First-principles data

1. Hf2Nb2TiC5 (R3m, No. 160), Ti-site W, substitution level 1/4: r2SCAN+SOC (remark: doubtful: it includes the strain energy of another functional's geometry) substitutional energy 1.86 eV
2. In4NP3 (R3m, No. 160): DFT (r2SCAN) lattice constant a 4.021 Å, unit-cell parameter c 79.14 Å
3. Nb5Se4 (I4/m, No. 87), Nb-site Bi (7-fold site), substitution level 1/15: hybrid DFT (HSE06) density of states within about 0.4 eV of the Fermi energy 0.402 states/eV per atom
4. NaSbS2, (001)-oriented slab, ~11 Å thick: DFT (r2SCAN) EA 4.12 eV
5. Ti5Co4Cu (P4/mmm, No. 123): DFT (LDA) density of states within about 0.2 eV of the Fermi energy 1.335 states/eV per atom, spin polarization near EF 1.37 %, largest local spin magnetic moment μ_spin 0.175 Bohr magnetons
6. Rh3CuAl4 (Pmmm, No. 47), neutral Al-on-Rh antisite defect (site 1 of 2), 32-site supercell: DFT (LDA) density of states within about 0.4 eV of the Fermi energy 0.357 states/eV per atom
7. Hf6PdIn2 (P-62m, No. 189), neutral Hf-on-In antisite defect, 27-site supercell: hybrid DFT (HSE06) density of states within about 0.4 eV of the Fermi energy 0.644 states/eV per atom
8. wurtz-kesterite Li2CoSnS4: hybrid DFT (HSE06) computed largest eigenvalue gap in the neighborhood of the Fermi level 3.027 eV, computed energy gap between occupied and unoccupied states 3.027 eV, largest local spin magnetic moment μ_spin 2.592 Bohr magnetons [experiment: band gap = 2.42 eV (monoclinic)]
9. K2BaThS4 (P2/m, No. 10), Th-site Nb, substitution level 1/4: DFT (r2SCAN) lattice constant a 7.640 Å, b-axis length 4.249 Å, unit-cell parameter c 7.731 Å, average distance from the impurity site to the 6 nearest atoms 2.606 Å, relative change in mean atomic volume -2.775 %
10. 2H-WSe2 (P63/mmc): r2SCAN+D3(BJ) computed band gap 1.11 eV [experiment: band gap = 1.2 eV (indirect)]
11. Hf4Se (I-42d): optB88-vdW (remark: doubtful: it includes the strain energy of another functional's geometry) formation energy per atom -0.38 eV per atom
12. AgCu8In3 (Cm, No. 8), neutral Cu vacancy defect (site 2 of 4), 36-site supercell: DFT (r2SCAN) density of states within about 0.4 eV of the Fermi energy 0.368 states/eV per atom
13. Y4Ir2Pd (R-3m, No. 166): r2SCAN+SOC density of states within about 0.2 eV of the Fermi energy 0.497 states/eV per atom
14. Ru2Pd2SbAs (P-4m2): hybrid DFT (HSE06) bulk elastic modulus 184 GPa
15. Co2Pt2Cu(110) slab (Imm2, No. 44), 4.3 Å thick: DFT (r2SCAN) WF 5.18 eV
16. ZnAl(100) slab (P4/nmm, No. 129), 7.0 Å thick: DFT (LDA) (remark: doubtful) density of states within about 0.2 eV of the Fermi energy 0.408 states/eV per atom
17. Rb3PtO4 (I4/mmm, No. 139), neutral O vacancy defect, 32 atoms per supercell, pure elements as reference: MACE-MPA-0 (machine-learned potential) E_f 1.32 eV
18. Ti3W5 (C2/m, No. 12), neutral W-on-Ti antisite defect (next to 8 Ti and 6 W), 24-atom simulation cell, W-rich chemical potentials: DFT-PBEsol E_f -0.33 eV
19. ordered Hg0.5Zn0.5Se(100) slab (Pna2_1, No. 33), 3.6 Å thick: DFT (r2SCAN) EA 4.00 eV
20. TiNbVSn(110) slab (F-43m, No. 216), 6.8 Å thick: DFT-PBEsol density of states within about 0.2 eV of the Fermi energy 1.071 states/eV per atom, spin polarization near EF 4.16 %, largest local spin magnetic moment μ_spin 1.261 Bohr magnetons
21. Mg6Y2Zr (P6/mmm, No. 191): DFT (r2SCAN) formation energy per atom -0.01 eV per atom
22. PtPd4InGe (P4/mmm), neutral Pd-on-Ge antisite, 28-atom cell: DFT-PBEsol density of states within about 0.4 eV of the Fermi energy 0.686 states/eV per atom
23. Sc4Ru3Ga (R-3m), neutral Ru-on-Sc antisite (next to 1 Ga, 7 Ru and 6 Sc), 32-atom cell, from the pure elements: DFT (r2SCAN) E_f 2.27 eV
24. SrIrIn2Ga2 (Pmma, No. 51): DFT (r2SCAN) average volume per atom 21.7 Å³/atom
25. ZrNi12 (I4/mmm, No. 139), neutral Ni vacancy defect (12-fold site), 26-atom simulation cell, Zr-rich chemical potentials: DFT-PBEsol E_f 1.36 eV
26. ZnIn2Se2S2 (Cmm2, No. 35): DFT (LDA) computed band gap 0.95 eV
27. Hf6C5O(010) slab (C2/m, No. 12), 9.8 Å thick: DFT-PBEsol (remark: doubtful) density of states within about 0.2 eV of the Fermi energy 0.395 states/eV per atom
28. HfNb4MoN6 (R3, No. 146), N-site P (site 1 of 2), substitution level 1/24: OFR2 density of states within about 0.4 eV of the Fermi energy 0.225 states/eV per atom
29. Hf4CN3 (P4/mmm), (110) surface, 6.8 Å film: r2SCAN+D3(BJ)+SOC (remark: doubtful: it includes the strain energy of another functional's geometry) surface formation energy 2.01 J m⁻²
30. Ir3Rh5 (P4/mmm, No. 123): MACE-MPA-0 (machine-learned potential) bulk elastic modulus 347 GPa
31. LaRu2In2B (P4/mmm, No. 123), neutral interstitial He atom, 24-site supercell: hybrid DFT (HSE06) density of states within about 0.4 eV of the Fermi energy 0.289 states/eV per atom
32. HfZrCN(100) slab (I-4m2, No. 119), 4.6 Å thick: PET-OMat-S (machine-learned potential) surface formation energy 1.45 J m⁻²